Computed values

Q: What does rev-vdW-DF2 give for (CH₃)₂NNH₂* → N(CH₃)₂* + NH₂* on NH-precovered Ir(111) (7.8 NH/nm²) (periodic surface cell of 1.03 square nanometres) (remark: this method missed its lab check on clean surfaces' barriers; the layer has a lower arrangement that the search missed; any barrier to entering the layer is left out)?
A: The E_TS − E(gas-phase reactant) is -0.05 eV.

Q: What does r2SCAN+rVV10//rev-vdW-DF2 give for MoO₂F₂* dissociation to MoOF₂* + O* on Si/Mo(110) with 10.7 Si atoms/nm² (periodic surface cell of 1.12 square nanometres) (remark: the same calculation in rev-vdW-DF2 missed its lab check on clean surfaces' barriers; the barrier may be too high, as the path starts above the reactants' lowest state)?
A: The E_TS − E(gas-phase reactant) is -1.71 eV.

Q: What does optB88-vdW//rev-vdW-DF2 give for the reaction Rh(acac)(cod)* → Rh(acac)* + cod* on Rh(111) precovered with 5.1 H per nm² (1.57 nm² cell, acac: acetylacetonate, cod: 1,5-cyclooctadiene) (remark: the same calculation in rev-vdW-DF2 missed its lab check on clean surfaces' barriers; any barrier to entering the layer is left out; only an estimate, as no saddle converged)?
A: The E_TS − E(gas-phase reactant) is -0.90 eV.

Task: estimate the r2SCAN+rVV10//rev-vdW-DF2 result for the dissociation of adsorbed CH₃CH₂OH into CH₂CH₂OH* and H* on Ru(0001) bearing 1.3 hexafluoroacetylacetonate per nm² (1.59 nm² cell, hfac: hexafluoroacetylacetonate) (remark: the same calculation in rev-vdW-DF2 missed its lab check on clean surfaces' barriers; any barrier to entering the layer is left out).
Answer: E_TS − E(gas-phase reactant) -0.73 eV